DFT results

DFT-r2SCAN gives Y$_3$Sc$_5$O$_4$ [C2] a mean distance from Sc to its 3 nearest neighbours of 2.271 Å and a mean distance from Y to its 3 nearest neighbours of 2.353 Å.
DFT-r2SCAN predicts that dizirconium carbide [P$\bar{3}$m1] has a volume of 17.5 Å³/atom.
DFT (LDA) predicts that Co7Ag [Fm-3m] has a density of states within about 0.2 eV of the Fermi level of 1.227 states/eV per atom, a spin polarisation near the Fermi level of -69.87 % and a largest spin moment on one atom of 1.560 μB.
DFT-r2SCAN predicts that silver aluminum sulfide [P$\bar{4}$m2] has a lattice constant a of 3.730 Å, a lattice constant c of 6.094 Å, a density of 3.898 g/cm³, a mean distance to the nearest neighbour of 2.344 Å and a mean distance from Ag to its 4 nearest neighbours of 2.555 Å. In the lab, AgAlS2 (chalcopyrite, I-42d) shows a density of 3.94 g/cm³.
DFT-r2SCAN predicts that Cu2CdSiSe4 [Pmn21] (+2% uniaxial strain along [010]) has a computed smallest direct gap of 0.779 eV.
PET-MAD-S 1.6 (machine-learned potential) predicts that In5P3AsSb [Cm] (+2.25% biaxial strain in the (001) plane, other dimensions held) has a lowest optical phonon at the zone centre (negative if imaginary) of 46.60 cm⁻¹.
PET-MAD-S 1.6+D3(BJ) (machine-learned potential) gives CaZn$_2$S$_2$Te [P3m1] a lowest optical phonon at the zone centre (negative if imaginary) of 39.77 cm⁻¹.
EAM (force field) gives FePdPt2 [P4/mmm] (-0.75% uniaxial strain along [110]) a volume of 13.8 Å³/atom.
DFT-PBEsol predicts that Rb2Ca2SbBi [P4mm] (on the lattice of K2Ca2SbBi) has a lowest optical phonon at the zone centre (negative if imaginary) of 49.00 cm⁻¹, a mean electronic relative permittivity of 6.609 and a long-wavelength refractive index (mean over directions) of 2.571.
DFT-r2SCAN predicts that HgTl$_2$PbCl$_4$ [C2/m] (-2% biaxial strain in the (100) plane) has a longest distance from Cl to its first shell of neighbours of 3.194 Å and a strain normal to the (100) plane of 3.348 %.
DFT-HSE06 predicts that NaAg$_3$ZrS$_4$ [P$\bar{4}$3m] (remark: without LO-TO splitting) has a highest zone-center phonon frequency of 369 cm-1.
HSEsol predicts that L12 PtNi$_3$ (+2% biaxial strain in the (110) plane) (remark: doubtful: the cells may be in different spin or electronic states, so their differences needn't come from the stated change) has a density of states within about 0.2 eV of the Fermi level of 0.336 states/eV per atom, a spin polarisation near the Fermi level of -56.46 %, a largest spin moment on one atom of 1.147 μB, an energy relative to the unstrained cell of -72.63 meV/atom and a mean in-plane stress, positive in tension of 5.007 GPa.
DFT-r2SCAN gives SiGeO$_4$ [Pnc2] a formation energy of -2.28 eV/atom.
DFT-HSE06 predicts that Ga4AlN4Sb [Imm2] has a computed band gap of 0.00 eV.
optB88-vdW predicts that ZrSn$_2$S$_4$Se$_2$ [P3m1] (+1.5% uniaxial strain along [11-20]) has an energy relative to the unstrained cell of 1.720 meV/atom and a uniaxial stress, positive in tension of 1.483 GPa.
GFN1-xTB (tight binding) gives Al$_4$PAs$_3$ [Pm] an elastic Debye temperature of 352.7 K.